Compound; Symmetry; Method; Calculated band gap [eV]
CuRh₅La₈; I4̄; r2SCAN meta-GGA; 0.00